Calculated properties

monoclinic LaAg₂O₄ in C2/c, #15 | DFT (LDA) | electronic density of states near the Fermi level (within about 0.4 eV): 0.484 states/eV per atom
Sc4Ir7Ge6 in Im-3m, Ga substituting for Ge, 1 in 12 | HISS | electronic density of states near the Fermi level (within about 0.4 eV): 0.302 states/eV per atom
monoclinic Hf₂InTe₄ in P2/m, #10, Ta dopant on a Hf site (Ta(Hf)) (site 1 of 2), 1 in 8 | vdW-DF-C09 | electronic density of states near the Fermi level (within about 0.4 eV): 0.404 states/eV per atom
hexagonal Ag₆InSb in P6̄m2, #187, Cd dopant on an Ag site (Cd(Ag)) (site 1 of 2), 1 in 18 | DFT-HSE06 | electronic density of states near the Fermi level (within about 0.4 eV): 0.232 states/eV per atom
tetragonal Fe₂GaSi in P4/mmm, #123, Zn dopant on a Si site (Zn(Si)), 1 in 8 | HISS | electronic density of states near the Fermi level (within about 0.4 eV): 0.242 states/eV per atom | spin polarization around the Fermi energy: 0.90 % | highest spin magnetic moment among all atomic sites: 2.578 Bohr magnetons
rhombohedral Mg₂In₃ in R3̄m, #166, neutral In vacancy defect (Vac(In)) (next to 6 In and 6 Mg), 35-atom cell | DFT (LDA) | electronic density of states near the Fermi level (within about 0.4 eV): 0.394 states/eV per atom
orthorhombic Co₂Ge in Pnma, #62 | HISS | electronic density of states near the Fermi level (within about 0.4 eV): 0.288 states/eV per atom | spin polarization around the Fermi energy: -22.81 % | highest spin magnetic moment among all atomic sites: 1.700 Bohr magnetons
trigonal ScMo₃Fe₈ in P3m1, #156, neutral Mo vacancy defect (Vac(Mo)) (next to 12 Fe and 4 Mo), 36-atom cell | DFT-PBEsol (remark: doubtful) | electronic density of states near the Fermi level (within about 0.4 eV): 1.267 states/eV per atom | spin polarization around the Fermi energy: -2.15 % | total spin magnetic moment of the cell: 17.31 Bohr magnetons | highest spin magnetic moment among all atomic sites: 1.227 Bohr magnetons
Zr3TiTa6Si8 in P1 | DFT-PBEsol | electronic density of states near the Fermi level (within about 0.4 eV): 0.373 states/eV per atom | energy of mixing ΔE_mix (reference states: Ti₂Ta₃Si₄ and Zr₂Ta₃Si₄, both in space group P21/c): 2.770 meV/atom
Au5Sn in R32, Ir substituting for Au (next to 10 Au and 2 Sn), 1 in 20 | DFT-PBEsol (remark: doubtful) | electronic density of states near the Fermi level (within about 0.4 eV): 0.357 states/eV per atom
tetragonal Rh₃CoNi₁₂ in P4/mmm, #123 | AM05 | electronic density of states near the Fermi level (within about 0.4 eV): 1.591 states/eV per atom | spin polarization around the Fermi energy: -44.78 % | highest spin magnetic moment among all atomic sites: 1.787 Bohr magnetons
hexagonal ZrFe₆Ge₆ in P6/mmm, #191, neutral Ge vacancy defect (Vac(Ge)) (site 2 of 3), 39-atom cell | optPBE-vdW (remark: not the ground state) | electronic density of states near the Fermi level (within about 0.4 eV): 0.937 states/eV per atom | spin polarization around the Fermi energy: -33.61 % | total spin magnetic moment of the cell: 25.88 Bohr magnetons | highest spin magnetic moment among all atomic sites: 1.569 Bohr magnetons
trigonal Sc₃NiGa₃Ge₂ in P31m, #157 | DFT-r2SCAN | electronic density of states near the Fermi level (within about 0.4 eV): 0.460 states/eV per atom
MnFeCo2 in I-4m2, Ni substituting for Co (site 2 of 2), 25% Ni | DFT-HSE06 (remark: doubtful: the cell isn't fully relaxed) | electronic density of states near the Fermi level (within about 0.4 eV): 0.369 states/eV per atom | spin polarization around the Fermi energy: -36.50 % | total spin magnetic moment of the cell: 21.51 Bohr magnetons | highest spin magnetic moment among all atomic sites: 4.112 Bohr magnetons
rhombohedral Y₂Hf₃Zn₂ in R3m, #160 | DFT-HSE06 | electronic density of states near the Fermi level (within about 0.4 eV): 0.523 states/eV per atom
rhombohedral Zn₂SbNi₃O₈ in R3̄m, #166, In dopant on a Zn site (In(Zn)), 1 in 4 | r²SCAN+rVV10 (remark: not the ground state) | electronic density of states near the Fermi level (within about 0.4 eV): 0.185 states/eV per atom | spin polarization around the Fermi energy: 77.12 % | total spin magnetic moment of the cell: 11 Bohr magnetons | highest spin magnetic moment among all atomic sites: 1.571 Bohr magnetons
hexagonal MnCuGa in P6₃/mmc, #194, Ag dopant on a Cu site (Ag(Cu)), 1 in 12 | BEEF-vdW | electronic density of states near the Fermi level (within about 0.4 eV): 0.563 states/eV per atom | spin polarization around the Fermi energy: -33.23 % | total spin magnetic moment of the cell: 35.47 Bohr magnetons | highest spin magnetic moment among all atomic sites: 3.030 Bohr magnetons
rhombohedral RhMn₃Te₈ in R3̄m, #166 | DFT-r2SCAN | electronic density of states near the Fermi level (within about 0.4 eV): 0.395 states/eV per atom | spin polarization around the Fermi energy: 40.71 % | highest spin magnetic moment among all atomic sites: 3.616 Bohr magnetons
Ti5TaAl6 in Cmmm, neutral Al-on-Ti antisite (next to 8 Al, 1 Ta and 3 Ti), 36-atom cell | DFT (LDA) | electronic density of states near the Fermi level (within about 0.4 eV): 0.765 states/eV per atom
2H-NbS2 in P63/mmc, Sr substituting for Nb, 1 in 8 | rVV10 (remark: doubtful: the cells may differ in a second way, such as a distortion that only some of them made, so their differences needn't come from the stated change) | electronic density of states near the Fermi level (within about 0.4 eV): 0.640 states/eV per atom
orthorhombic HfTi₅In₆ in Immm, #71 | DFT-r2SCAN | electronic density of states near the Fermi level (within about 0.4 eV): 0.734 states/eV per atom
trigonal CV₂ in P3̄m1, #164 | DFT-HSE06 | electronic density of states near the Fermi level (within about 0.4 eV): 0.331 states/eV per atom
Zr₂InN MAX phase, F dopant on a N site (F(N)), 1 in 8 | DFT-HSE06 | electronic density of states near the Fermi level (within about 0.4 eV): 0.344 states/eV per atom
FeAl6Ge2 in P31m, Pb substituting for Ge, 1 in 12 | r²SCAN+SOC (remark: doubtful: the cells may differ in a second way, such as a distortion that only some of them made, so their differences needn't come from the stated change) | electronic density of states near the Fermi level (within about 0.4 eV): 0.252 states/eV per atom